First-principles data

With MACE-MPA-0+D3(BJ) (machine-learned potential), we obtain for Ag1 Cd1 O4 P1 (space group I-4, no. 82) (remark: without LO-TO splitting) a maximum zone-center phonon frequency (no LO-TO splitting) of 954 cm-1.